Calculated properties

At the DFT-PBEsol level, TiMoS<sub>4</sub> (P-6m2) shows a Fermi-level density of states of 0.248 states/eV per atom.
At the SevenNet-0+D3(BJ) (machine-learned potential) level, ordered In<sub>0.125</sub>Ga<sub>0.875</sub>Se<sub>0.875</sub>S<sub>0.125</sub> (P3m1) shows a lowest zone-center optical phonon frequency (negative if imaginary) of 12.16 1/cm.